Simulation summary

## InAlN2 (space group P3m1), (11-20) surface, 10.0 Å film
SevenNet-l3i5 (machine-learned potential) results
surface formation energy: 1.16 J/m²

## (1 1 1)-oriented γ′-Co3Ta surface, 4.1 Å film
DFT (PBE) results
remark: doubtful: it includes the strain energy of another functional's geometry
surface formation energy: 2.68 J/m²